[DD-RSH-CAM with spin-orbit coupling] Bi2MgO6 (P-31m): calculated band-gap energy = 2.9 eV; vs experiment: Bi2MgO6 (P42/mnm): optical gap 1.61 eV (diffuse reflectance)